Within r2SCAN meta-GGA, a Ga atom (bonded to 4 O; to 5 O without the defect; 2.70 Å from the defect) at an O vacancy holding two H (charge +2; as one H on metal and a hydroxyl; the missing O was bonded to 1 Ga and 3 Zn; nearest metals Zn at 1.8 Å, Zn at 1.9 Å, Zn at 2.7 Å, Ga at 3.1 Å and In at 3.4 Å) in a-InGaZnO4 (remark: such values missed their lab check; a learned potential made the glass) is found to have a quadrupole coupling C_Q of ⁷¹Ga of -19.2 MHz and a field-gradient asymmetry η of 0.67.

Within r2SCAN meta-GGA, a Ga atom (bonded to 5 O at 1.90 to 1.99 Å) in amorphous phase of In-Ga-Zn-O with 2:1:2 cation stoichiometry (defect-free, quenched sample 4) (remark: such values missed their lab check; a learned potential made the glass; the sign means little, as η is near 1) is found to have a quadrupole coupling C_Q of ⁷¹Ga of -8.0 MHz and a field-gradient asymmetry η of 0.97.

Within r²SCAN with semicore states, a Ga atom (bonded to 4 O at 1.77 to 1.90 Å) in amorphous phase of In-Ga-Zn-O with 2:1:3 cation stoichiometry (defect-free, quenched sample 2) (remark: such values missed their lab check; a learned potential made the glass) is found to have a quadrupole coupling C_Q of ⁷¹Ga of -16.2 MHz.

Within HSE06 on r²SCAN geometries, a Ga atom (bonded to 4 O; 3.25 Å from the defect) at an O vacancy holding two H (charge 0; as two H on metals; the missing O was bonded to 3 Ga; nearest metals Ga at 2.0 Å, Ga at 2.0 Å, Ga at 2.5 Å, Ga at 3.2 Å and Ga at 3.6 Å) in non-crystalline In-Ga oxide of metal composition In:Ga = 1:5 (remark: such values missed their lab check; a learned potential made the glass) is found to have a quadrupole coupling C_Q of ⁷¹Ga of 14.2 MHz.

Within r2SCAN meta-GGA, a Ga atom (bonded to 5 O; to 4 O without the defect; 3.72 Å from the defect) at interstitial H (charge -1; as H on metal; nearest metals Zn at 1.6 Å, Ga at 2.2 Å, Ga at 2.4 Å, Ga at 2.9 Å and Ga at 3.0 Å) in non-crystalline Ga-Zn oxide of metal composition Ga:Zn = 1:1 (remark: such values missed their lab check; a learned potential made the glass; usually not the lowest form at this charge) is found to have a quadrupole coupling C_Q of ⁷¹Ga of -10.8 MHz and a field-gradient asymmetry η of 0.75.

Within HSE06 on r²SCAN geometries, a Ga atom (bonded to 4 O; to 5 O without the defect; 3.53 Å from the defect) at an O vacancy holding one H (charge -1; as H on metal; the missing O was bonded to 3 Ga; nearest metals Ga at 1.5 Å, Ga at 1.7 Å, Ga at 2.2 Å, Ga at 2.9 Å and Ga at 3.4 Å) in a-Ga2O3 (remark: such values missed their lab check; a learned potential made the glass; metals trap two of the electrons, and in HSE06 such forms are almost never as stable as charge +1; includes a lasting rearrangement of the glass) is found to have a quadrupole coupling C_Q of ⁷¹Ga of -11.5 MHz.

A Ga atom (bonded to 4 O; 2.43 Å from the defect) at interstitial H (charge -1; as a hydroxyl; nearest metals Ga at 2.4 Å, Zn at 2.6 Å, In at 2.8 Å, In at 2.9 Å and Ga at 3.2 Å) in amorphous In-Ga-Zn oxide (In:Ga:Zn = 1:4:1) was studied in r2SCAN meta-GGA (remark: such values missed their lab check; a learned potential made the glass; metals trap two of the electrons, and in HSE06 such forms are almost never as stable as charge +1), where its quadrupole coupling C_Q of ⁷¹Ga equals 11.1 MHz and its field-gradient asymmetry η equals 0.84.

Within r2SCAN meta-GGA, a Ga atom (neighbours O at 1.82, 1.84 and 1.85 Å; H at 1.70 Å; nearest metal Zn at 2.95 Å; 1.7 Å from the defect) at an O vacancy holding one H (charge +1; as H on metal; the missing O was bonded to 1 In, 1 Ga and 2 Zn; nearest metals Ga at 1.9 Å, Zn at 2.0 Å, Zn at 2.4 Å, In at 2.8 Å and Zn at 3.6 Å) in amorphous In-Ga-Zn oxide (In:Ga:Zn = 1:3:6) (remark: such values missed their lab check; a learned potential made the glass) is found to have a quadrupole coupling C_Q of ⁷¹Ga of 25.3 MHz and a field-gradient asymmetry η of 0.16.

Within LAK on r²SCAN geometries, a Ga atom (bonded to 4 O; 3.03 Å from the defect) at interstitial H (charge -1; as a hydroxyl; nearest metals Ga at 2.5 Å, In at 2.5 Å, Ga at 2.6 Å, Ga at 3.0 Å and Ga at 3.0 Å) in amorphous phase of In-Ga-Zn-O with 2:3:1 cation stoichiometry (remark: such values missed their lab check; a learned potential made the glass; it may ionize in a larger cell; metals trap two of the electrons, and in HSE06 such forms are almost never as stable as charge +1) is found to have a quadrupole coupling C_Q of ⁷¹Ga of -9.3 MHz.

A Ga atom (with a share of the trapped electrons; neighbours O at 1.87, 1.88 and 1.97 Å; nearest metal Ga at 2.47 Å; 1.71 Å from the defect) at an O vacancy (charge 0; the missing O was bonded to 3 Ga; nearest metals Ga at 1.4 Å, Ga at 1.7 Å, Ga at 2.1 Å, Ga at 3.5 Å and Ga at 3.5 Å) in amorphous phase of In-Ga-Zn-O with 1:3:2 cation stoichiometry was studied in r2SCAN meta-GGA (remark: such values missed their lab check; a learned potential made the glass; the sign means little, as η is near 1), where its quadrupole coupling C_Q of ⁷¹Ga equals -24.7 MHz and its field-gradient asymmetry η equals 0.97.

A Ga atom (bonded to 4 O; 3.43 Å from the defect) at interstitial H (charge -1; as H on metal; nearest metals Zn at 1.7 Å, Ga at 1.7 Å, Zn at 2.9 Å, Zn at 3.0 Å and In at 3.3 Å) in amorphous phase of In-Ga-Zn-O with 1:1:2 cation stoichiometry was studied in LAK on r²SCAN geometries (remark: such values missed their lab check; a learned potential made the glass; usually not the lowest form at this charge; includes a lasting rearrangement of the glass), where its quadrupole coupling C_Q of ⁷¹Ga equals 13.4 MHz.

A Ga atom (with a share of the trapped electrons; neighbours O at 1.86, 1.86 and 2.10 Å; nearest metal Ga at 2.38 Å; 2.36 Å from the defect) at interstitial H (charge -1; as a hydroxyl; nearest metals Ga at 2.4 Å, Ga at 2.4 Å, Ga at 2.5 Å, Ga at 2.5 Å and Ga at 2.6 Å) in non-crystalline Ga-Zn oxide of metal composition Ga:Zn = 2:1 was studied in r2SCAN meta-GGA (remark: such values missed their lab check; a learned potential made the glass; metals trap two of the electrons, and in HSE06 such forms are almost never as stable as charge +1), where its quadrupole coupling C_Q of ⁷¹Ga equals 34.1 MHz and its field-gradient asymmetry η equals 0.20.